Computed values

With GGA-PBEsol, we obtain for the TaPd5Al4(110) surface (P4/mmm) (6.3 Å film) a calculated electronic band gap of 0.00 eV. Calculations on the neutral point defect Zr_i in ZrTi2O6 (C2) (36-atom cell, from the pure elements) with GGA-PBEsol yield an E_form of 0.94 eV. Calculations on the point defect Cd_Sc (site 2 of 2) in ScInGaN3 (P3m1) (1 in 6) with SevenNet-l3i5 (machine-learned potential) yield a substitution energy E_sub of 4.74 eV. Calculations on the point defect P_As in K2NaInAs2 (C2/c) (1 in 8) with HSE06 yield a calculated max. energy gap near EF of 1.371 eV and a calculated energy gap between occupied and unoccupied states of 1.371 eV. Calculations on the point defect Na_Ca in ilmenite-type calcium tin oxide (1 in 8) with optB88-vdW (remark: doubtful: it includes the strain energy of another functional's geometry) yield a substitution energy E_sub of 5.18 eV. Calculations on the ordered Cd0.5Hg0.5S(100) surface (Pna21) (14.3 Å film) with HSE06 yield an EA of 4.60 eV. With HSE06+D3, we obtain for Sb6SSe3Te5 (Cm) a calculated electronic band gap of 0.47 eV. Calculations on SrSnGeO5 (C2/c) with HSE06 yield a cell length a of 6.941 Å, a b of 9.301 Å and a c of 7.343 Å. With HSE06, we obtain for the neutral point defect Vac_Ca (2-fold site) in Ca4Ir (Pm-3m) (40-atom cell, Ca-rich) (remark: doubtful: it includes the strain energy of another functional's geometry) an E_form of -0.25 eV. With r²SCAN, we obtain for a neutral Ni-on-Sc antisite in ScNi3B2 (Imma) (36-atom cell) a mean radial shift ⟨Δr⟩ of the defect's first neighbours (negative if inward) of -0.023 Å and a displacement d_max of the most displaced host atom of 0.164 Å. With r²SCAN, we obtain for BaRhCuSn2 (F222) a cell length a of 6.595 Å, a b of 6.602 Å, a c of 11.23 Å, a mass per unit volume of 7.351 g/cc, a mean NN distance of 2.828 Å and an average distance between Cu and its 4 nearest neighbours of 2.622 Å. Calculations on the Y6GeTe3Se2(010) surface (C2/m) (18.6 Å film) with HSE06 (remark: doubtful: it includes the strain energy of another functional's geometry) yield a γ_surf of 0.79 J m⁻². Calculations on the neutral point defect Si_Pd in Ba2Pd6SiAs (R-3m) (30-atom cell, from the pure elements) with PET-OMat-S (machine-learned potential) yield an E_form of 0.94 eV. With PET-OMat-S (machine-learned potential), we obtain for LaAg2Zn (R-3m) an elastic stiffness c44 of 16.64 GPa, a Poisson's ratio (Hill) of 0.370, an aggregate compressional wave velocity VP of 3.293 km s⁻¹, a vt (polycrystal) of 1.495 km s⁻¹ and a Debye characteristic temperature from elastic data of 176.3 K. Calculations on the ordered YTe0.5Se0.5(11-20) surface (P63/mmc) (6.1 Å film) with r²SCAN yield a DOS near EF (about ±0.2 eV) of 0.597 states/eV per atom. Calculations on a slab cut parallel to the (001) plane of MoPt2 (about 12 Å thick) with r²SCAN yield a workfunction of 5.52 eV. With HSE06, we obtain for the point defect Sc_Ti (site 1 of 2) in titanium (C2/m) (1 in 36) a DOS near EF (about ±0.4 eV) of 0.770 states/eV per atom. Calculations on the neutral point defect Au_Ba in Ba2Au5As3 (P-4m2) (30-atom cell) with HSE06 yield a DOS near EF (about ±0.4 eV) of 0.226 states/eV per atom. Calculations on the BaIn2Te4(100) surface (I422) (8.5 Å film) with GGA-PBEsol yield an ionization potential (IP) of 5.49 eV. Calculations on Au substituting for Pt in SrCaPtAl (R3m) (25% Au) with r2SCAN+SOC yield a DOS near EF (about ±0.4 eV) of 0.737 states/eV per atom. With HSE12s, we obtain for MnFe2Pt (I4/mmm) (remark: not the ground state) a net spin moment of 2.68 Bohr magnetons per atom. Calculations on MnIn (P4/mmm) with BEEF-vdW yield a net spin moment of 1.68 Bohr magnetons per atom. Calculations on the Mg2ZnO3(100) surface (Cmc21) (4.9 Å film) with GGA-PBEsol yield an EA of 2.93 eV. With HSE06, we obtain for the neutral point defect Vac_Ga (12-fold site) in LaCu4Ga6 (P-6m2) (33-atom cell, from the pure elements) (remark: doubtful: it includes the strain energy of another functional's geometry) an E_form of 0.58 eV. Calculations on the neutral point defect Vac_Se (site 2 of 6) in Ga8TeSe6S (P3m1) (48-atom cell, from the pure elements) with HSE06+D3(BJ) (remark: doubtful: it includes the strain energy of another functional's geometry) yield an E_form of 3.55 eV. Calculations on Ba3Sc4O9 (R-3m) with HSE06 yield a calculated electronic band gap of 4.96 eV. With GGA-PBEsol, we obtain for the Cu2ZnAl2(100) surface (Pmmn) (6.1 Å film) a γ_surf of 1.40 J m⁻². With HSE03, we obtain for MgCd2ZnTeS3 (Cm) a calculated electronic band gap of 1.84 eV. Calculations on the Nb2MoGa2(101) surface (P4/mbm) (10.9 Å film) with r²SCAN yield a DOS near EF (about ±0.2 eV) of 0.546 states/eV per atom. Calculations on the (11-20) surface of PdAuIn (R-3m) (8.8 Å film) with r²SCAN yield a mean NN distance of 2.702 Å, a separation of the film's two opposite outermost atomic planes of 7.126 Å and a minimum distance between any two atoms of 2.645 Å. With HSE06, we obtain for Cs4SrCaMg2Bi4 (I-42m) a V/N of 43.3 Å3/atom. Calculations on the Ta4SnC2P(11-20) surface (P-6m2) (6.5 Å film) with HSE06 (remark: doubtful: it includes the strain energy of another functional's geometry) yield a γ_surf of 2.45 J m⁻².